Computed values

1. C12H18MoN6O3 [R-3]: r2SCAN+rVV10 mean atomic volume 8.8 Å³ per atom
2. La2Au3Zn4Sn [P-4m2]: r²SCAN D(E_F) 0.63 per eV per atom